Within r2SCAN, Mo3Al2C [P4_132, #213] is found to have a net spin moment of 0.0 μB/atom. TiHSe [P-6m2] was studied in r²SCAN+rVV10, where its net spin moment equals 0.3 μB/atom. GaHf6N3 [P2_1/m, #11] was studied in r2SCAN, where its net spin moment equals 0.0 μB/atom. Fe53P [R32, #155] was studied in r2SCAN, where its net spin moment equals 2.7 μB/atom.